First-principles data

crystal & symmetry & system & functional & remark & result \\
\hline
BiNaSrZn & #216 & - & PET-MAD-S 1.6 (machine-learned potential) & - & G_VRH 9.72 GPa; polycrystalline Young's modulus (Hill) 25.96 GPa; second-order elastic constant C11 43.77 GPa; second-order elastic constant C12 17.43 GPa; second-order elastic constant C44 7.93 GPa; highest Γ-point phonon frequency of the simulation cell 134.2 cm^-1 \\
NaLiTi2S4 & P2/m & 1 + 1 superlattice & SevenNet-l3i5 (machine-learned potential) & - & G_VRH 32.82 GPa; polycrystalline Young's modulus (Hill) 83.50 GPa; Poisson's ratio (Voigt–Reuss–Hill average) 0.272; polycrystalline longitudinal sound velocity 5.882 km s⁻¹; isotropic aggregate VS 3.291 km s⁻¹; Debye temperature ΘD from the average sound velocity 420.9 K \\
AgCo₄Cu & #123 & (1,1) superlattice & SevenNet-0 (machine-learned potential) & doubtful: it relaxed to a cell whose proportions differ from the given one's by over 8% & G_VRH 51.75 GPa; polycrystalline Young's modulus (Hill) 142.2 GPa; Poisson's ratio (Voigt–Reuss–Hill average) 0.374; polycrystalline longitudinal sound velocity 5.282 km s⁻¹; isotropic aggregate VS 2.367 km s⁻¹; Debye temperature ΘD from the average sound velocity 345.3 K \\
GeNiRuSiSr & #44 & (1,1) superlattice & SevenNet-0 (machine-learned potential) & - & G_VRH 29.59 GPa; polycrystalline Young's modulus (Hill) 77.03 GPa; highest Γ-point phonon frequency of the simulation cell 384.5 cm^-1; Poisson's ratio (Voigt–Reuss–Hill average) 0.301; polycrystalline longitudinal sound velocity 4.095 km s⁻¹; isotropic aggregate VS 2.183 km s⁻¹ \\